Calculations on Sc6Te2Se [No. 189] with DFT (r2SCAN) yield a crystallographic density Dx of 5.15 g/cm3, an energy relative to competing phases of 29 meV per atom, an E_coh of 4.47 eV atom⁻¹ and a density of states at the Fermi level of 0.38 per eV per atom.
With DFT (r2SCAN), we obtain for U2V2O11 [No. 14] a crystallographic density Dx of 5.18 g/cm3, an energy relative to competing phases of 12 meV per atom and an E_coh of 6.33 eV atom⁻¹. When U2V2O11 (monoclinic) is measured, the density is 5.6 g/cm³ (experimental density).
With rev-vdW-DF2, we obtain for GeH3Cl [No. 36] a crystallographic density Dx of 2.29 g/cm3 and an energy relative to competing phases of 86 meV per atom.
With DFT (r2SCAN), we obtain for Ca2CoRu3B4 [C2] a crystallographic density Dx of 5.82 g/cm3, an energy relative to competing phases of 21 meV per atom, an E_coh of 5.62 eV atom⁻¹ and a density of states at the Fermi level of 0.50 per eV per atom.
With r2SCAN+rVV10, we obtain for SnTe5 [No. 10] a crystallographic density Dx of 6.51 g/cm3, an energy relative to competing phases of 42 meV per atom, an E_coh of 2.72 eV atom⁻¹ and a density of states at the Fermi level of 0.40 per eV per atom.
Calculations on TiCoRuAl [No. 216] with DFT (r2SCAN) yield a crystallographic density Dx of 7.53 g/cm3, an energy relative to competing phases of -24 meV per atom and an E_coh of 5.57 eV atom⁻¹.
With DFT (r2SCAN), we obtain for Mg3Te2Se [No. 9] a crystallographic density Dx of 3.62 g/cm3, an energy relative to competing phases of 13 meV per atom and an E_coh of 3.22 eV atom⁻¹.
Calculations on LuNiGa [No. 62] with DFT (r2SCAN) yield a crystallographic density Dx of 10.01 g/cm3, an energy relative to competing phases of -33 meV per atom, an E_coh of 4.61 eV atom⁻¹ and a density of states at the Fermi level of 0.55 per eV per atom.
Calculations on CaCu2V2O8 [No. 14] with r2SCAN+U yield a crystallographic density Dx of 3.89 g/cm3 and an energy relative to competing phases of 17 meV per atom.
Calculations on paraelectric SbSI with r2SCAN+rVV10 yield a crystallographic density Dx of 5.17 g/cm3, an energy relative to competing phases of -39 meV per atom and an E_coh of 2.82 eV atom⁻¹. In the lab, it shows a density of 5.33 g/cm³ (308 K, X-ray).
Calculations on Ag2CdSnSe3S [No. 8] with r2SCAN+rVV10 yield a crystallographic density Dx of 5.58 g/cm3, an energy relative to competing phases of 18 meV per atom and an E_coh of 3.18 eV atom⁻¹.
Calculations on SrSn3Te4 [No. 166] with r2SCAN+rVV10 yield a crystallographic density Dx of 5.95 g/cm3, an energy relative to competing phases of 38 meV per atom and an E_coh of 3.48 eV atom⁻¹.